Calculated properties

compound; space group; case; method; max. displacement of host atoms [Å]
ordered InP₀.₂As₀.₈; No. 8; neutral interstitial H (Hᵢ), 30-atom host supercell; DFT-r2SCAN; 0.506
Ba2OS; R-3m; neutral O interstitial, 28-atom cell; DFT-PBEsol; 0.288
MnZrO₃; No. 148; neutral interstitial H (Hᵢ), 40-atom host supercell; DFT-PBEsol; 0.663
zinc blende ZnS; No. 216; neutral interstitial Zn (Znᵢ), 32-atom host supercell; DFT-PBE; 0.224
CdZnW2O8; P2; neutral Li interstitial, 24-atom cell; DFT-PBE; 0.132
Si₂CGe; No. 6; neutral vacant Ge site (Va_Ge) (site 2 of 2), 32-atom host supercell; DFT-PBEsol; 0.527
In₃GaSe₃S; No. 156; neutral interstitial Ga (Gaᵢ), 32-atom host supercell; PBE+D3(BJ); 0.214
ordered Mg₀.₇₅Cd₀.₂₅S; No. 160; neutral interstitial S (Sᵢ), 32-atom simulation cell, -1.5% equibiaxial strain parallel to (111); DFT-PBEsol; 1.035
Ag₅Pb₂O₆; No. 162; neutral interstitial H (Hᵢ), 26-atom host supercell; DFT-PBE; 0.713
trigermanium tetranitride; No. 220; neutral interstitial Cu (Cuᵢ), 28-atom host supercell; DFT-PBE; 0.367
AlB₂N₂P; No. 8; neutral vacant N site (Va_N) (next to 2 B), 36-atom host supercell; r²SCAN+D3(BJ); 0.595
ZnV2O6; C2; neutral O vacancy (site 3 of 3), 36-atom cell; DFT-PBE; 1.131
Ti2C; Fd-3m; neutral H interstitial, 24-atom cell; DFT-PBEsol; 0.016
anatase iridium(IV) oxide; -; neutral interstitial Ir (Irᵢ), 30-atom host supercell; DFT-r2SCAN; 0.976
Mg2SnSiN4; Pc; neutral Mg interstitial, 32-atom cell; DFT-r2SCAN; 1.780
CuPt-type GaAs₀.₅Sb₀.₅; -; neutral interstitial Ga (Gaᵢ), 28-atom host supercell; DFT-PBE; 0.168